First-principles data

ZrSnPt3Se10 [P3m1]; GFN1-xTB (tight binding) (remark: doubtful: it relaxed to a cell whose proportions differ from the given one's by over 8%; without LO-TO splitting); ω_max(Γ) 237 1/cm
RhNiCuGa [F-43m]; PET-OMat-S (machine-learned potential); G_Hill 55.17 GPa; polycrystalline Young's modulus (Hill) 150.1 GPa; stiffness matrix element C11 208.3 GPa; stiffness matrix element C12 163.8 GPa; stiffness matrix element C44 99.54 GPa; νH 0.360
BaPbS2 [Pm]; AM05; theoretical Eg 1.29 eV
ZnTiGa2 [P4/mmm]; PBEsol; near-Fermi-level density of states (DOS, window half-width ≈ 0.2 eV) 0.273 states/eV per atom; mean Fermi velocity ⟨vF⟩ 7.077 10⁵ m/s